DFT results

1. the reaction RuCl(CO)3* → Ru(CO)3* + Cl* on Al/Ru-terminated RuAl(110): RPBE//rev-vdW-DF2 (remark: the top lies below the separated reactants or products) Ea from the adsorbed reactant 0.02 eV
2. the reaction SiCl2N(CH3)2* → N(CH3)2* + SiCl2* on Si-terminated Mo5Si3(110): r2SCAN+rVV10//rev-vdW-DF2 (remark: the same calculation in rev-vdW-DF2 missed its lab check) Ea from the adsorbed reactant 0.67 eV
3. Si2Cl6* dissociation to 2 SiCl3* on the Si termination of NbSi2(10-12), precovered with 5.2 I per nm², 1.53 nm² cell: rev-vdW-DF2 (remark: this method missed its lab check on clean surfaces' barriers; only an estimate, as no saddle converged) Ea from the adsorbed reactant 1.71 eV, transition-state energy referenced to the vapor-phase reactant 1.13 eV
4. Mo(PF3)6* → Mo(PF3)5* + PF3* step on Si-terminated tetragonal-phase MoSi2(112) at an H pre-coverage of 2.4 nm⁻², 1.65 nm² cell: rev-vdW-DF2 (remark: this method missed its lab check on clean surfaces' barriers) Ea from the adsorbed reactant 1.28 eV, transition-state energy referenced to the vapor-phase reactant 0.73 eV, change in apparent activation energy relative to the clean surface, both measured from the gas phase -0.10 eV
5. reaction Ni(iPr-dad)2* → Ni(iPr-dad)* + iPr-dad* on Ni/Si-terminated NiSi(111) precovered with 2.6 Si per nm², 1.54 nm² cell, iPr-dad: 1,4-diisopropyl-1,4-diazabutadiene: r2SCAN+rVV10//rev-vdW-DF2 (remark: the same calculation in rev-vdW-DF2 missed its lab check on clean surfaces' barriers; the saddle has no imaginary mode on a rigid slab; the surface itself rearranges; DFT didn't follow the whole path) Ea from the adsorbed reactant 0.45 eV, transition-state energy referenced to the vapor-phase reactant -1.35 eV
6. *RhCl(PF3)2 → *Rh(PF3)2 + *Cl on CO*-precovered Rh(211), 7.3 CO* nm⁻², 1.78 nm² cell: r2SCAN+rVV10//rev-vdW-DF2 (remark: the same calculation in rev-vdW-DF2 missed its lab check on clean surfaces' barriers; it may split as it lands; the slab's lower magnetic state isn't used) Ea from the adsorbed reactant 0.15 eV
7. reaction Si2H6* → 2 SiH3* on Co/Si-terminated CoSi(100) precovered with 2.6 acac per nm², 1.56 nm² cell, acac: acetylacetonate: RPBE//rev-vdW-DF2 (remark: the surface itself rearranges; the layer rearranges into a higher form than its reference, and a lower one may exist; it may split as it lands; the barrier may be too high, as the path starts above the reactants' lowest state; the reactant is unbound in this method, so this means little) Ea from the adsorbed reactant 0.71 eV
8. reaction Ir(hfac)(CO)2* → Ir(CO)2* + hfac* on Ir(111) precovered with 5.6 CO per nm², 1.61 nm² cell, hfac: hexafluoroacetylacetonate: r2SCAN+rVV10//rev-vdW-DF2 (remark: the same calculation in rev-vdW-DF2 missed its lab check on clean surfaces' barriers; DFT didn't follow the whole path) Ea from the adsorbed reactant 0.57 eV, transition-state energy referenced to the vapor-phase reactant -1.83 eV
9. the reaction Al(CH2CHCH2)* → Al* + CH2CHCH2* on Al-terminated NiAl(100): optB88-vdW//rev-vdW-DF2 (remark: the same calculation in rev-vdW-DF2 missed its lab check; the saddle has no imaginary mode on a rigid slab; the barrier may be too low, as DFT didn't follow the whole path) Ea from the adsorbed reactant 0.25 eV
10. elementary step SiCl4* → SiCl3* + Cl* on the Si termination of CoSi2(111) at 5.4 nm⁻² Co precoverage, 1.12 nm² cell: r2SCAN+rVV10//rev-vdW-DF2 (remark: the same calculation in rev-vdW-DF2 missed its lab check on clean surfaces' barriers; may include the slab's own magnetism; the program warned about an electronic state; the saddle is mainly another motion than the bond's breaking) Ea from the adsorbed reactant 0.23 eV, transition-state energy referenced to the vapor-phase reactant -0.74 eV
11. reaction HfH(cyclo[CCHCHCHCH])Cp(NH)* → HfH(cyclo[CCHCHCHCH])(Cp)* + NH* on Hf/N-terminated HfN(100): rev-vdW-DF2 (remark: this method missed its lab check) Ea from the adsorbed reactant 1.61 eV
12. CH3CCH2N(CH3)CH3(ads) → N(CH3)2(ads) + CH3CCH2(ads) on Ni2Al3(10-11) with Al termination: optB88-vdW//rev-vdW-DF2 (remark: the same calculation in rev-vdW-DF2 missed its lab check) Ea from the adsorbed reactant 0.69 eV
13. HCOOH(a) → CHOH(a) + O(a) on the Ru(0001) surface with a preadsorbed oxygen density of 9.8 atoms/nm², 1.02 nm² cell: r2SCAN+rVV10//rev-vdW-DF2 (remark: the same calculation in rev-vdW-DF2 missed its lab check on clean surfaces' barriers; the barrier may be too high, as the path starts above the reactants' lowest state) Ea from the adsorbed reactant 1.52 eV, Ea of the reverse step, with the products adsorbed apart as the reference 0.85 eV, transition-state energy referenced to the vapor-phase reactant 0.32 eV, change in apparent activation energy relative to the clean surface, both measured from the gas phase 0.78 eV
14. reaction Si2H6* → 2 SiH3* on Si-terminated Mo3Si(110) precovered with 3.7 PF3 per nm², 1.35 nm² cell: rev-vdW-DF2 (remark: this method missed its lab check on clean surfaces' barriers; the layer rearranges into a higher form than its reference, and a lower one may exist; the saddle is mainly another motion than the bond's breaking) Ea from the adsorbed reactant 0.15 eV, Ea of the reverse step, with the products adsorbed apart as the reference 0.71 eV, transition-state energy referenced to the vapor-phase reactant -0.79 eV
15. reaction Co(tmeda)(C2H4)* → Co(tmeda)* + C2H4* on Co(0001), tmeda: tetramethylethylenediamine: rev-vdW-DF2 (remark: this method missed its lab check) Ea from the adsorbed reactant 0.05 eV
16. elementary step Al(CH3)2Cl* → Al(CH3)2* + Cl* on Al3Sc(111) (Al/Sc termination) precovered with 3.0 cyclopentadienyl (Cp) per nm², 2.03 nm² cell: RPBE//rev-vdW-DF2 (remark: the surface itself rearranges; the saddle has no imaginary mode on a rigid slab; may include a further rebuilding of the surface; the reactant is unbound in this method, so this means little) Ea from the adsorbed reactant 0.44 eV
17. TaSi2(10-12) surface reaction SiH4* → SiH3* + H* (Si-terminated slab, 11.8 at./nm² of preadsorbed Si), 1.53 nm² cell: rev-vdW-DF2 (remark: this method missed its lab check on clean surfaces' barriers) Ea from the adsorbed reactant 0.55 eV, Ea of the reverse step, with the products adsorbed apart as the reference 1.64 eV, transition-state energy referenced to the vapor-phase reactant 0.23 eV
18. Ta(CH3)2Cl2* + NH2* formation from Ta(CH3)2(NH2)Cl2* on the (10-11) plane of ε-TaN with a terminating N layer: optB88-vdW//rev-vdW-DF2 (remark: the same calculation in rev-vdW-DF2 missed its lab check; a bond is so stretched that an adsorbate may be little more than its pieces) Ea from the adsorbed reactant 0.26 eV
19. elementary step MoCl4* → MoCl3* + Cl* on Al-covered Mo(110) with 14.3 preadsorbed Al atoms per nm², 1.12 nm² cell: rev-vdW-DF2 (remark: this method missed its lab check on clean surfaces' barriers; it may split as it lands; further bonds break past the saddle) Ea from the adsorbed reactant 0.43 eV
20. the reaction Si2H6* → SiH3SiH2* + H* on Si-terminated C54-TiSi2(111) precovered with 5.9 I per nm², 1.36 nm² cell: RPBE//rev-vdW-DF2 (remark: the layer has a lower arrangement that the search missed; the surface itself rearranges; the layer rearranges into a higher form than its reference, and a lower one may exist; the reactant is unbound in this method, so this means little) Ea from the adsorbed reactant 1.09 eV
21. reaction Al(N(CH3)2)2(MeCp)* → Al(N(CH3)2)2* + (MeCp)* on Al-terminated D023-ZrAl3(110): r2SCAN+rVV10//rev-vdW-DF2 (remark: the same calculation in rev-vdW-DF2 missed its lab check) Ea from the adsorbed reactant 0.47 eV, transition-state energy referenced to the vapor-phase reactant -2.74 eV
22. dissociation of SiH3N(CH3)2* into N(CH3)2* and SiH3* on the Si-terminated NiSi2(111) slab precovered by CH2CHCH2 at 5.2 per nm², 1.15 nm² cell: rev-vdW-DF2 (remark: this method missed its lab check on clean surfaces' barriers; the surface itself rearranges; the layer has a lower arrangement that the search missed; the barrier may be too high, as the path starts above the reactants' lowest state; the search may have missed a lower arrangement of the layer; the path may rise further; only an estimate, as no saddle converged) Ea from the adsorbed reactant 2.48 eV
23. the reaction AlH* → Al* + H* on Al/Cu-terminated η2-CuAl(001) (axes b < c < a): RPBE//rev-vdW-DF2 Ea from the adsorbed reactant 0.63 eV
24. the reaction SiH2SiH2* → 2 SiH2* on Ni-terminated δ-Ni2Si(100) (axes b < a < c) precovered with 13.4 Si per nm², 1.05 nm² cell: r2SCAN+rVV10//rev-vdW-DF2 (remark: the same calculation in rev-vdW-DF2 missed its lab check on clean surfaces' barriers; the surface itself rearranges; the barrier may be too high, as the path starts above the reactants' lowest state; the saddle has no imaginary mode on a rigid slab) Ea from the adsorbed reactant 1.04 eV
25. CHCHCH* → CHCHC* + H* on Al/Cu-terminated θ-CuAl2(101): r2SCAN+rVV10//rev-vdW-DF2 (remark: the same calculation in rev-vdW-DF2 missed its lab check; the surface itself rearranges) Ea from the adsorbed reactant 1.17 eV
26. reaction Mo(N(CH3)2)3(NH)* → Mo(N(CH3)2)2(NH)* + N(CH3)2* on Mo/N-terminated β-Mo2N(001): r2SCAN+rVV10//rev-vdW-DF2 (remark: the same calculation in rev-vdW-DF2 missed its lab check) Ea from the adsorbed reactant 0.95 eV
27. surface reaction AlF3_ads → AlF2_ads + F_ads on single-crystal Pt(111): RPBE//rev-vdW-DF2 Ea from the adsorbed reactant 1.20 eV, transition-state energy referenced to the vapor-phase reactant 0.87 eV